compound & symmetry & system & experiment & theory & result \\
\hline
rhombohedral Ag$_{16}$PtTa$_{15}$O$_{48}$ & No. 148 & - & - & r2SCAN meta-GGA & calculated density 9.30 g/cm^3; decomposition energy ΔE$_d$ (compound minus competing phases) 16 meV atom⁻¹; cohesive energy E$_c$ 5.95 eV per atom \\
rhombohedral CaY & No. 166 & - & - & r2SCAN meta-GGA & calculated density 2.86 g/cm^3; decomposition energy ΔE$_d$ (compound minus competing phases) 45 meV atom⁻¹; cohesive energy E$_c$ 3.06 eV per atom; electronic DOS g(E$_F$) 0.85 per eV per atom \\
hexagonal TlCuTe & No. 187 & - & - & r²SCAN+rVV10 & calculated density 8.01 g/cm^3; cohesive energy E$_c$ 3.15 eV per atom; electronic DOS g(E$_F$) 0.16 per eV per atom \\
tetragonal CaTiO$_3$ & No. 140 & - & CaTiO3 (orthorhombic phase II, Pnma): density 4.1 g/cm³ (298 K) & r²SCAN+rVV10 & calculated density 4.07 g/cm^3; decomposition energy ΔE$_d$ (compound minus competing phases) 19 meV atom⁻¹; cohesive energy E$_c$ 6.62 eV per atom \\
cubic Mg$_2$C & No. 225 & - & density 2.503 g/cm³ (cubic) & r2SCAN meta-GGA & calculated density 2.53 g/cm^3; decomposition energy ΔE$_d$ (compound minus competing phases) 161 meV atom⁻¹; cohesive energy E$_c$ 3.52 eV per atom \\
rhombohedral InTe$_7$S$_{16}$ & No. 166 & - & - & HSE06+D3 & calculated density 4.59 g/cm^3; decomposition energy ΔE$_d$ (compound minus competing phases) 151 meV atom⁻¹ \\
tetragonal Y$_2$Pt$_4$AlSi$_3$ & No. 115 & - & - & r2SCAN meta-GGA & calculated density 10.22 g/cm^3; decomposition energy ΔE$_d$ (compound minus competing phases) -10 meV atom⁻¹; cohesive energy E$_c$ 6.06 eV per atom; electronic DOS g(E$_F$) 0.49 per eV per atom \\
orthorhombic Cu$_2$HgIn$_2$S$_5$ & No. 20 & - & - & r2SCAN meta-GGA & calculated density 5.39 g/cm^3; decomposition energy ΔE$_d$ (compound minus competing phases) 7 meV atom⁻¹; cohesive energy E$_c$ 3.32 eV per atom \\
HgTe & F-43m & - & density 8.07 g/cm³ (coloradoite, natural mineral, specific gravity), cohesive energy 71.7 kcal/mol & r²SCAN+rVV10 & calculated density 7.83 g/cm^3; decomposition energy ΔE$_d$ (compound minus competing phases) -160 meV atom⁻¹; cohesive energy E$_c$ 1.76 eV per atom; electronic DOS g(E$_F$) 0.00 per eV per atom \\
tetragonal La$_{15}$Ni$_{20}$BeP$_{20}$O$_{10}$ & No. 87 & spin-restricted & - & r2SCAN meta-GGA & calculated density 6.23 g/cm^3; cohesive energy E$_c$ 5.48 eV per atom; electronic DOS g(E$_F$) 0.37 per eV per atom \\
MgAg3In3 & R-3m & - & - & r2SCAN meta-GGA & calculated density 7.81 g/cm^3; decomposition energy ΔE$_d$ (compound minus competing phases) 93 meV atom⁻¹; cohesive energy E$_c$ 2.53 eV per atom; electronic DOS g(E$_F$) 0.28 per eV per atom \\
rhombohedral Ti$_5$Si & No. 155 & - & - & DFT-LDA & calculated density 4.86 g/cm^3; decomposition energy ΔE$_d$ (compound minus competing phases) 46 meV atom⁻¹; electronic DOS g(E$_F$) 0.87 per eV per atom \\